First-principles data

PBEsol run on tetragonal NbIr₃AlSi (I4/mmm, #139) finished: cell volume per atom = 13.9 Å3/atom
LDA run on CaB2N4H16 (C2/m), neutral N interstitial, 69-atom cell finished: net spin magnetization integrated over the cell = 1 μ_B, maximum site-projected spin moment = 0.226 μ_B
SOGGA run on MnCoPtGa, (110)-oriented slab, roughly 8 Å in thickness, outermost Co sites occupied by Fe finished: DOS within ~0.2 eV of EF = 0.840 states/eV per atom, spin polarization near EF = -38.68 %, maximum site-projected spin moment = 3.623 μ_B
vdW-DF-cx run on ZrO2 (Pca21), Re substituting for Zr, 1 in 8 (remark: doubtful: it includes the strain energy of another functional's geometry) finished: substitutional energy = 8.10 eV
PBEsol run on cubic Zr₄OsRu₃Fe₄Sn₄ (P4̄3m, #215) finished: cell volume per atom = 15.6 Å3/atom
PBEsol+SOC run on tetragonal Mo₂CoNi (I4/mmm, #139) finished: net magnetization = 0.16 Bohr magnetons per atom
LDA run on In6P2As3Sb (C2), neutral Sb-on-P antisite (site 1 of 2), 36-atom cell finished: calculated HOMO-LUMO gap = 0.037 eV
PBEsol run on Rh2Co3 (I4/mmm), (101) surface, 5.1 Å film finished: DOS within ~0.2 eV of EF = 1.565 states/eV per atom, spin polarization near EF = -23.83 %, maximum site-projected spin moment = 1.921 μ_B